Simulation summary

At the PBEsol level, WSiC<sub>2</sub> in R3m, #160 (+1.6% strain applied along the [1-100] axis) shows a mean atomic volume of 11.6 A^3/atom.
According to PET-OMat-S (machine-learned potential), SnMn<sub>4</sub>C<sub>2</sub>As in P-6m2, #187 (remark: not the ground state) has a mean atomic volume of 12.0 A^3/atom.